Computed values

We ran r2SCAN meta-GGA on an O atom (bonded to 2 Ga and 1 Zn; 1.89 Å from the defect) at interstitial H (charge +1; as a hydroxyl; nearest metals Ga at 2.4 Å, In at 2.5 Å, Ga at 2.5 Å, Ga at 2.8 Å and Ga at 3.0 Å) in amorphous InGaZnO_x (In/Ga/Zn molar ratio 2/3/1) (remark: not checked against measurements; a learned potential made the glass; includes a lasting rearrangement of the glass; without the cell's charged background, about 0.2 eV higher per unit of positive charge; with the core hole its sign may differ) and found that its O 1s BE shift (initial state only) vs. mean O BE of the defect-free film is 0.08 eV and its initial-state contribution to the O 1s binding energy shift, referenced to the same atom with no defect present is 0.26 eV. When an O atom (bonded to 2 Ga and 1 Zn; 2.80 Å from the defect) at an O vacancy (charge 0; the missing O was bonded to 2 Ga and 1 Zn; nearest metals Ga at 1.6 Å, Ga at 1.6 Å, Zn at 2.3 Å, Ga at 2.9 Å and Ga at 3.2 Å) in a-GaZnO (Ga:Zn = 5:1) is calculated with r2SCAN meta-GGA (remark: not checked against measurements; a learned potential made the glass; with the core hole its sign may differ), the O 1s BE shift (initial state only) vs. mean O BE of the defect-free film is 0.12 eV and the initial-state contribution to the O 1s binding energy shift, referenced to the same atom with no defect present is 0.34 eV. When an O atom (bonded to 1 In, 1 Ga and 1 Zn; 3.10 Å from the defect) at interstitial H (charge -1; as H on metal; nearest metals Zn at 1.8 Å, In at 2.0 Å, Zn at 2.6 Å, Ga at 2.8 Å and Ga at 2.9 Å) in amorphous InGaZnO_x (In/Ga/Zn molar ratio 1/3/2) is calculated with r2SCAN meta-GGA (remark: not checked against measurements; a learned potential made the glass; usually not the lowest form at this charge; without the cell's charged background, about 0.2 eV higher per unit of positive charge; with the core hole its sign may differ), the O 1s BE shift (initial state only) vs. mean O BE of the defect-free film is -0.23 eV and the initial-state contribution to the O 1s binding energy shift, referenced to the same atom with no defect present is -0.24 eV. We ran r2SCAN meta-GGA on an O atom (bonded to 4 In; 3.69 Å from the defect) at an O vacancy (charge +2; the missing O was bonded to 2 In and 1 Ga; nearest metals In at 2.0 Å, Ga at 2.1 Å, Ga at 2.5 Å, In at 2.7 Å and Ga at 3.3 Å) in amorphous InGaZnO4 (cooled at 3 K/ps) (remark: not checked against measurements; a learned potential made the glass; without the cell's charged background, about 0.2 eV higher per unit of positive charge; with the core hole its sign may differ) and found that its O 1s BE shift (initial state only) vs. mean O BE of the defect-free film is 0.47 eV and its initial-state contribution to the O 1s binding energy shift, referenced to the same atom with no defect present is 0.06 eV. When an O atom (bonded to 1 In, 1 Ga and 2 Zn; 3.67 Å from the defect) at interstitial H (charge +1; as a hydroxyl; nearest metals Ga at 2.2 Å, Ga at 2.4 Å, Zn at 2.5 Å, In at 3.0 Å and In at 3.0 Å) in amorphous InGaZnO_x (In/Ga/Zn molar ratio 3/2/1) is calculated with r2SCAN meta-GGA (remark: not checked against measurements; a learned potential made the glass; without the cell's charged background, about 0.2 eV higher per unit of positive charge; with the core hole its sign may differ), the O 1s BE shift (initial state only) vs. mean O BE of the defect-free film is 0.51 eV and the initial-state contribution to the O 1s binding energy shift, referenced to the same atom with no defect present is 0.07 eV. We ran r2SCAN meta-GGA on an O atom (bonded to 1 In and 2 Ga; to 3 Ga without the defect; 1.89 Å from the defect) at an O vacancy (charge +2; the missing O was bonded to 2 In and 1 Ga; nearest metals In at 1.6 Å, Ga at 2.6 Å, In at 2.6 Å, Ga at 3.1 Å and Ga at 3.6 Å) in a-InGaO (In:Ga = 1:2) (remark: not checked against measurements; a learned potential made the glass; includes a lasting rearrangement of the glass; without the cell's charged background, about 0.2 eV higher per unit of positive charge; with the core hole its sign may differ) and found that its O 1s BE shift (initial state only) vs. mean O BE of the defect-free film is 0.18 eV and its initial-state contribution to the O 1s binding energy shift, referenced to the same atom with no defect present is 0.14 eV. When an O atom (bonded to 3 In and 1 Ga; 2.67 Å from the defect) at an O vacancy (charge 0; the missing O was bonded to 4 In; nearest metals In at 1.8 Å, In at 1.9 Å, In at 2.4 Å, In at 2.5 Å and Ga at 3.5 Å) in a-InGaO (In:Ga = 2:1) is calculated with r2SCAN meta-GGA (remark: not checked against measurements; a learned potential made the glass; with the core hole its sign may differ), the O 1s BE shift (initial state only) vs. mean O BE of the defect-free film is 0.07 eV and the initial-state contribution to the O 1s binding energy shift, referenced to the same atom with no defect present is 0.17 eV. We ran r2SCAN meta-GGA on an O atom (bonded to 1 In and 3 Zn; 3.43 Å from the defect) at an O vacancy (charge +2; the missing O was bonded to 4 Zn; nearest metals Zn at 1.8 Å, Zn at 1.9 Å, Zn at 2.0 Å, Zn at 2.1 Å and Zn at 3.0 Å) in a-InZnO (In:Zn = 1:3) (remark: not checked against measurements; a learned potential made the glass; without the cell's charged background, about 0.2 eV higher per unit of positive charge; with the core hole its sign may differ) and found that its O 1s BE shift (initial state only) vs. mean O BE of the defect-free film is -0.21 eV and its initial-state contribution to the O 1s binding energy shift, referenced to the same atom with no defect present is 0.12 eV. When an O atom (bonded to 2 In and 2 Zn; 3.69 Å from the defect) at an O vacancy holding one H (charge -1; as H on metal; the missing O was bonded to 2 In and 2 Zn; nearest metals Zn at 1.9 Å, In at 2.1 Å, In at 2.3 Å, Zn at 2.7 Å and Zn at 3.2 Å) in a-InZnO (In:Zn = 1:2) is calculated with r2SCAN meta-GGA (remark: not checked against measurements; a learned potential made the glass; it may ionize in a larger cell; metals trap two of the electrons, and in HSE06 such forms are almost never as stable as charge +1; without the cell's charged background, about 0.2 eV higher per unit of positive charge; with the core hole its sign may differ), the O 1s BE shift (initial state only) vs. mean O BE of the defect-free film is 0.28 eV and the initial-state contribution to the O 1s binding energy shift, referenced to the same atom with no defect present is 0.05 eV. When an O atom (bonded to 1 Ga and 2 Zn; 2.87 Å from the defect) at an O vacancy holding two H (charge 0; as two H on metals; the missing O was bonded to 1 Ga and 3 Zn; nearest metals Ga at 1.7 Å, Zn at 2.2 Å, Zn at 2.4 Å, Zn at 2.5 Å and Zn at 3.3 Å) in a-GaZnO (Ga:Zn = 1:2) is calculated with r2SCAN meta-GGA (remark: not checked against measurements; a learned potential made the glass; includes a lasting rearrangement of the glass; with the core hole its sign may differ), the O 1s BE shift (initial state only) vs. mean O BE of the defect-free film is 0.17 eV and the initial-state contribution to the O 1s binding energy shift, referenced to the same atom with no defect present is -0.12 eV. When an O atom (bonded to 1 In and 2 Ga; 3.56 Å from the defect) at interstitial H (charge -1; as a hydroxyl; nearest metals Ga at 2.3 Å, Ga at 2.4 Å, In at 2.5 Å, Ga at 2.6 Å and In at 2.9 Å) in amorphous InGaZnO_x (In/Ga/Zn molar ratio 1/2/1) is calculated with r2SCAN meta-GGA (remark: not checked against measurements; a learned potential made the glass; metals trap two of the electrons, and in HSE06 such forms are almost never as stable as charge +1; includes a lasting rearrangement of the glass; without the cell's charged background, about 0.2 eV higher per unit of positive charge; with the core hole its sign may differ), the O 1s BE shift (initial state only) vs. mean O BE of the defect-free film is 0.30 eV and the initial-state contribution to the O 1s binding energy shift, referenced to the same atom with no defect present is -0.01 eV. We ran r2SCAN meta-GGA on an O atom (bonded to 1 Ga and 2 Zn; 2.84 Å from the defect) at an O vacancy holding one H (charge -1; as H on metal; the missing O was bonded to 1 Ga and 3 Zn; nearest metals Ga at 1.8 Å, Zn at 2.6 Å, Zn at 2.6 Å, Zn at 2.7 Å and Ga at 2.8 Å) in a-GaZnO (Ga:Zn = 1:1) (remark: not checked against measurements; a learned potential made the glass; metals trap two of the electrons; includes a lasting rearrangement of the glass; without the cell's charged background, about 0.2 eV higher per unit of positive charge; with the core hole its sign may differ) and found that its O 1s BE shift (initial state only) vs. mean O BE of the defect-free film is -0.46 eV and its initial-state contribution to the O 1s binding energy shift, referenced to the same atom with no defect present is 0.21 eV.